Computed values

DFT (r2SCAN) gives Sr2GaNbO6 [I4/m] a heat of formation of -3.02 eV/atom. DFT (r2SCAN) predicts that Ta2B [I4/mcm] ((001)-plane biaxial strain: +4.5%) has a reflectance (589 nm) of 50.70 %, a RI at 589 nm of 3.981, a RI at 193 nm of 2.481 and an Im(ñ) at 193 nm of 2.202. HSE06+D3(BJ) predicts that C10Br8N2 [P21/c] (at 1 GPa) has a computed E_gap of 3.33 eV. LAK gives KCuBi2O2Se2 [P-4m2] an average volume per atom of 21.3 A^3/atom. DFT (r2SCAN) gives AlB2-type TiB2 (+3.6% uniaxial deformation along [11-20]) a computed E_gap of 0.00 eV. When unstrained TiB2 (P6/mmm) is measured, the band gap is 0 eV (a metal, no gap). DFT (PBEsol) gives Pd2AuIn [P4/mmm] an elastic tensor component C13 of 143.2 GPa, an elastic tensor component C33 of 221.8 GPa, an elastic tensor component C44 of 85.38 GPa, an isotropic Poisson ratio (VRH) of 0.334, a polycrystalline longitudinal elastic wave velocity v_l of 4.324 km s⁻¹ and a v_t (polycrystal) of 2.157 km s⁻¹. GLLB-SC predicts that Hf2CN4 [P-3m1] ((0001)-plane biaxial strain: +2%) has a computed E_gap of 4.16 eV. EAM (force field) gives TaPd12 [Im-3] a G_VRH of 39.99 GPa, an aggregate Young's modulus Y (VRH) of 111.6 GPa, an elastic tensor component C11 of 263.6 GPa, an elastic tensor component C12 of 133.6 GPa, an elastic tensor component C44 of 28.57 GPa and an isotropic Poisson ratio (VRH) of 0.395. LAK gives Hf4Pd2AgAu5 [I4mm] (I4mm-ordered, unlike-pair fraction 10%) a near-Fermi-level density of states (DOS, window half-width ≈ 0.4 eV) of 0.294 states/eV per atom. WC gives Ta5Ni [Cmmm] a near-Fermi-level density of states (DOS, window half-width ≈ 0.2 eV) of 0.956 states/eV per atom. DFT-LDA predicts that Hf2Ni6B [Fm-3m] has a near-Fermi-level density of states (DOS, window half-width ≈ 0.2 eV) of 0.720 states/eV per atom. DFT (r2SCAN) predicts that Ti3Mo2C2N3 [R3m] (12 GPa) has a near-Fermi-level density of states (DOS, window half-width ≈ 0.2 eV) of 0.402 states/eV per atom. DFT (PBEsol) predicts that GdMgAsO [P4/nmm] has a ρ of 6.181 g/cc, a mean nearest-neighbor separation of 2.462 angstrom, a cell parameter a of 4.065 angstrom, a c lattice constant of 8.862 angstrom and an average nearest-neighbor distance at the 8-coordinate Mg site of 2.754 angstrom. r2SCAN+D3(BJ) predicts that C6H2Br2N2O [P2_12_12_1] (2 GPa) has a computed direct gap E_g,dir of 1.974 eV. SCAN gives BaC2 [C2/c] (remark: doubtful: it includes the strain energy of another functional's geometry) a heat of formation of -0.14 eV/atom. When BaC2 (I4/mmm) is measured, the formation enthalpy is -74.9 kJ/mol (298.15 K). optB88-vdW predicts that Zr2CoNiBi2 [P-4m2] has an average volume per atom of 20.3 A^3/atom.